Calculated properties

[r2SCAN+rVV10] NdCuS2(001)/MgCl2(0001) junction: W_sep = 0.16 J m⁻², shortest interfacial contact distance = 3.30 Å, potential step due to the interface dipole = 0.26 eV
[r2SCAN+rVV10] film of RuAl(110) on Ta-ended ε-TaN-type TaN(0001) (remark: this method failed its lab check): W_sep = 5.35 J m⁻², adhesion energy W_ad (capped at twice the metal's surface energy) = 5.35 J m⁻², wetting angle = 11 degrees
[r2SCAN+rVV10] Nb3Te(100)/ZnP2(001) junction (remark: this method failed a lab check: work of separation): W_sep = 2.60 J m⁻²
[r2SCAN+rVV10] Pnma PtSi(101) on Fdd2 Ag2O3(110) (remark: this method failed a lab check: work of separation): W_sep = 4.83 J m⁻²
[r2SCAN+rVV10] Fm-3m CaTe(100) on P-4m2 HgCdTe2(001) [zincblende (100)]: W_sep = 0.55 J m⁻², shortest interfacial contact distance = 3.23 Å, potential step due to the interface dipole = -0.58 eV
[r2SCAN+rVV10] Sr2SnS4(100)/SiC(110) [F-43m] junction: W_sep = 0.83 J m⁻², shortest interfacial contact distance = 2.19 Å, potential step due to the interface dipole = -1.82 eV
[r2SCAN+rVV10] film of Ga(010) on KBr(110) (remark: this method failed a lab check: a work of adhesion's change between two substrates): W_sep = 0.37 J m⁻², adhesion energy W_ad (capped at twice the metal's surface energy) = 0.37 J m⁻², wetting angle = 136 degrees
[r2SCAN+rVV10] AlSb(110)/LaLuO3(001) junction: W_sep = 1.91 J m⁻², shortest interfacial contact distance = 1.77 Å, potential step due to the interface dipole = 1.98 eV
[r2SCAN+rVV10] PtSi(011)/Tb(10-10) junction: W_sep = 3.92 J m⁻², shortest interfacial contact distance = 2.88 Å, work function difference (PtSi minus Tb) = 1.60 eV
[r2SCAN+rVV10] Pnnm Zr2Se(100) on Fm-3m La(110): W_sep = 1.96 J m⁻², shortest interfacial contact distance = 2.81 Å, work function difference (Zr2Se minus La) = 1.00 eV
[r2SCAN+rVV10] cubic NbN(100)/Ba3As2O8(01-12) junction (remark: this method failed a lab check: work of separation): W_sep = 0.94 J m⁻²
[r2SCAN+rVV10] film of Cr(110) on β-gallia-type Al2O3(100) (remark: this method failed a lab check: a work of adhesion's change between two substrates): W_sep = 0.80 J m⁻², adhesion energy W_ad (capped at twice the metal's surface energy) = 0.80 J m⁻², wetting angle = 138 degrees; vs measured: Cr on Al2O3: work of adhesion = 2.02 J/m² (single crystal, (0001) face, liquid metal)
[r2SCAN+rVV10] hexagonal MoS2(0001)/rhombohedral InSe(0001) junction: W_sep = 0.27 J m⁻², shortest interfacial contact distance = 3.40 Å, potential step due to the interface dipole = 0.00 eV
[r2SCAN+rVV10] Fm-3m K2PdCl6(100) on Fm-3m CaO(100): W_sep = 0.42 J m⁻², shortest interfacial contact distance = 2.69 Å, potential step due to the interface dipole = 0.36 eV
[r2SCAN+rVV10] Ag(111)/InF3(0001) junction (remark: this method failed a lab check: work of separation): W_sep = 0.59 J m⁻²
[r2SCAN+rVV10] TaIr3(100)/Ba2In2O5(100) junction (remark: this method failed a lab check: work of separation): W_sep = 2.11 J m⁻²
[r2SCAN+rVV10] TiAl(101) on Zr-ended Zr2SnC(0001) (211 MAX structure) (remark: this method failed its lab check): W_sep = 3.69 J m⁻², adhesion energy W_ad (capped at twice the metal's surface energy) = 3.69 J m⁻², wetting angle = 37 degrees
[r2SCAN+rVV10] Ni3S2(10-11)/TiRe(110) junction: W_sep = 3.30 J m⁻², shortest interfacial contact distance = 2.27 Å, work function difference (Ni3S2 minus TiRe) = -0.10 eV
[r2SCAN+rVV10] MgF2(110)/cubic CdS(110) junction: W_sep = 0.32 J m⁻², shortest interfacial contact distance = 2.34 Å, potential step due to the interface dipole = 0.11 eV
[r2SCAN+rVV10] Im-3m Na(110) on Pm-3m FeNi3(100): W_sep = 1.52 J m⁻², shortest interfacial contact distance = 2.92 Å, work function difference (Na minus FeNi3) = -1.86 eV
[r2SCAN+rVV10] Cmcm ZrTe5(010) on I4/m Ti4O5(100): W_sep = 1.18 J m⁻², shortest interfacial contact distance = 2.66 Å, work function difference (ZrTe5 minus Ti4O5) = 1.90 eV
[r2SCAN+rVV10] BeP2(11-1)/AgScO2(11-20) junction: W_sep = 1.47 J m⁻², shortest interfacial contact distance = 1.54 Å, potential step due to the interface dipole = 1.96 eV
[r2SCAN+rVV10] ZrMo2(100)/LaSn3(100) junction: W_sep = 3.44 J m⁻², shortest interfacial contact distance = 2.75 Å, work function difference (ZrMo2 minus LaSn3) = -1.03 eV
[r2SCAN+rVV10] BaAg5(10-10)/GeSb2Te4(0001) junction (remark: this method failed a lab check: work of separation): W_sep = 1.09 J m⁻²
[r2SCAN+rVV10] F-43m AlP(100) on Pnma BaCO3(101): W_sep = 1.09 J m⁻², shortest interfacial contact distance = 1.83 Å, potential step due to the interface dipole = 2.92 eV
[r2SCAN+rVV10] SrPd2(111)/RuAl(111) junction: W_sep = 2.71 J m⁻², shortest interfacial contact distance = 2.42 Å, work function difference (SrPd2 minus RuAl) = -1.54 eV
[r2SCAN+rVV10] P42/mnm SnO2(100) on F-43m AlAs(110): W_sep = 1.51 J m⁻², shortest interfacial contact distance = 1.76 Å, potential step due to the interface dipole = 0.45 eV
[r2SCAN+rVV10] film of Ir(111) on AlN(11−20) (remark: this method failed its lab check): W_sep = 2.29 J m⁻², adhesion energy W_ad (capped at twice the metal's surface energy) = 2.29 J m⁻², wetting angle = 102 degrees
[r2SCAN+rVV10] Nb2Se3(10-1)/BaTiF6(10-10) junction (remark: this method failed a lab check: work of separation): W_sep = 0.29 J m⁻²
[r2SCAN+rVV10] Ni2B(211)/SrCaGe(001) junction (remark: this method failed a lab check: work of separation): W_sep = 2.27 J m⁻²
[r2SCAN+rVV10] CuGaTe2(103)/CuInTe2(103) junction, fit 2: W_sep = 1.25 J m⁻², shortest interfacial contact distance = 2.58 Å, interface dipole barrier = -0.12 eV
[r2SCAN+rVV10] SrZn2P2(0001)/La2TiO5(001) junction: W_sep = 0.94 J m⁻², shortest interfacial contact distance = 1.91 Å, potential step due to the interface dipole = 1.85 eV